DD-PBE0 on HSE06 geometries predicts that Ca on Al's site next to Cl on O's site in alpha-Al2O3 in R-3c (charge +1, spin 1/2, about C1 symmetry, nucleus: Ca with 7 O at 2.09 to 2.86 Å and 1 Cl at 2.51 Å, part of the defect, 4.0 Å from the atom with the most spin) (remark: the isotropic part lacks core polarization) has an isotropic ⁴³Ca hyperfine coupling a of -13.3 MHz and an anisotropic ⁴³Ca hyperfine constant b (A∥ = a + 2b) of -3.59 MHz.

PBEsol on HSE06 geometries gives the calcium-tin pair (Ca_Hf–Sn_Hf) in monoclinic HfO2 in P2_1/c (charge -1, spin 1/2, about C1 symmetry, nucleus: Ca with 7 O at 2.19 to 2.44 Å, part of the defect, 2.44 Å from the atom with the most spin) (remark: this charge is never the stable one; the isotropic part lacks core polarization) an isotropic ⁴³Ca hyperfine coupling a of -5.11 MHz and an anisotropic ⁴³Ca hyperfine constant b (A∥ = a + 2b) of -1.55 MHz.

r2SCAN on HSE06 geometries gives the carbon-calcium pair (C_O–Ca_Zr) in monoclinic ZrO2 (charge -1, spin 1/2, on the O site with 3 Zr at a mean 2.09 Å, about C1 symmetry, nucleus: Ca with 6 O at 2.21 to 2.42 Å, part of the defect, 2.99 Å from the atom with the most spin) (remark: the isotropic part lacks core polarization) an isotropic ⁴³Ca hyperfine coupling a of 0.87 MHz and an anisotropic ⁴³Ca hyperfine constant b (A∥ = a + 2b) of -0.06 MHz.

DFT-HSE06 predicts that the calcium-vacancy pair (Ca_Ga–Va_O) in monoclinic Ga2O3 (charge 0, spin 1/2, on the O site with 3 Ga at a mean 1.91 Å and the Ga site with 6 O at a mean 2.00 Å, about C1 symmetry, nucleus: Ca with 5 O at 2.14 to 2.31 Å, part of the defect, 3.21 Å from the atom with the most spin) (remark: this charge is never the stable one; the isotropic part lacks core polarization) has an isotropic ⁴³Ca hyperfine coupling a of -27.5 MHz and an anisotropic ⁴³Ca hyperfine constant b (A∥ = a + 2b) of -3.09 MHz.